r2SCAN gives PrMn2Si2B in P4/mmm (remark: 4f moments left out) a largest atomic magnetic moment of 2.63 μ_B, a spontaneous magnetization of 0.67 T, an abs((N_↑ − N_↓)/(N_↑ + N_↓)) at EF of 15 % and an energy of the lowest non-ferromagnetic order relative to the ferromagnetic state of 5 meV per magnetic atom. r2SCAN predicts that Zr3V3C(110) surface in Fd-3m has a surface formation energy of 2.0 J/m^2.